Calculations on the band of the rock of CH3 bonded to C (mixed with the C-C stretch of CH3 bonded to C; 2 modes per cell) at the reacting site after the step O-H* + Ru(EtCp)(dmpd) → O-Ru(EtCp)* + Hdmpd (dmpd = 2,4-dimethylpentadienyl) on α-cristobalite SiO2(101) with 4.9 single silanols per nm² (1.6 nm² cell) with PBEsol (remark: such values missed their lab check in r2SCAN+rVV10; the product may have lower forms) yield a harmonic freq. (intensity-weighted avg.) of 1047 cm⁻¹.